Simulation summary

TASK predicts that Rb2TeS2 [Cmc21] (+3% (001) biaxial strain, out-of-plane dimension fixed) has a theoretical E_g (direct) of 1.903 eV.
r²SCAN predicts that Zn3PdNi2 [P4/mmm] has a cell volume per atom of 12 Å3/atom.
PET-MAD-S 1.6+D3(BJ) (machine-learned potential) predicts that LaAsS2 [Cm] has a Voigt–Reuss–Hill shear modulus of 12.83 GPa, a modulus of elasticity (Hill average) of 33.65 GPa, a Poisson's ratio from the Hill-averaged bulk and shear moduli of 0.311, a longitudinal sound speed in the polycrystalline material of 3.487 km/s, a shear sound speed (polycrystalline) of 1.827 km/s and a θ_D^el of 195.8 K.
PBEsol predicts that Co2RuW [P4/mmm] has an incompressibility of 317 GPa.